First-principles data

chd adsorbed on Mo(110) precovered with 5.3 I per nm², 1.12 nm² cell, chd: 1,3-cyclohexadiene by rev-vdW-DF2 (remark: the layer rearranges into a higher form than its reference, and a lower one may exist) → shortest C–Mo bond length between adsorbate and surface 2.26 Å, shortest H–Mo bond length between adsorbate and surface 2.04 Å, maximum C-C bond length within the adsorbate 1.53 Å, d(C–H) in the adsorbate 1.15 Å